- Al3ZnCa2 [R-3m, #166]: HSE06 hybrid DFT density of states within about 0.2 eV of the Fermi level 0.436 states/eV per atom
- Ga5IrSc3 [P-62m, #189]: HSE06 hybrid DFT density of states within about 0.2 eV of the Fermi level 0.265 states/eV per atom
- NiMgP [P-6m2, #187]: WC density of states within about 0.2 eV of the Fermi level 0.400 states/eV per atom, mean Fermi velocity 7.052 10⁵ m/s
- Cu3BaO4 [Cmmm, #65]: optB86b-vdW density of states within about 0.2 eV of the Fermi level 0.321 states/eV per atom, spin polarisation near the Fermi level 0.13 %, largest spin moment on one atom 0.227 μB
- cadmium oxide [Fm-3m, #225], biaxial ε∥ = +0.8%, (001) plane: WC density of states within about 0.2 eV of the Fermi level 0.223 states/eV per atom, mean Fermi velocity 2.242 10⁵ m/s
- Ta6IrPd [I4/mmm]: rVV10 density of states within about 0.2 eV of the Fermi level 0.910 states/eV per atom
- Sn2S2SeTe [P3m1]: rMS-RPBEl density of states within about 0.2 eV of the Fermi level 0.265 states/eV per atom
- CdMgBa [P-6m2, #187]: r2SCAN meta-GGA density of states within about 0.2 eV of the Fermi level 0.972 states/eV per atom, mean Fermi velocity 3.897 10⁵ m/s, Drude plasma energy (mean over directions) 3.919 eV, Drude plasma energy (in the basal plane) 4.244 eV, Drude plasma energy (along c) 3.171 eV, resistivity times mean free path, ρλ (mean over directions) 16.25 10⁻¹⁶ Ω m²
- BaMgSiSn2 [I-4m2, #119]: r2SCAN meta-GGA density of states within about 0.2 eV of the Fermi level 0.270 states/eV per atom
- NbTiPtSe6 [P3m1]: HSE06+D3(BJ) density of states within about 0.2 eV of the Fermi level 0.286 states/eV per atom
- AgZnBi [C2/m]: WC density of states within about 0.2 eV of the Fermi level 0.268 states/eV per atom
- TiScN [P-6m2, #187]: TPSS (remark: doubtful: the average over energy may be far from the value at the Fermi level itself, and can even change the other way) density of states within about 0.2 eV of the Fermi level 0.493 states/eV per atom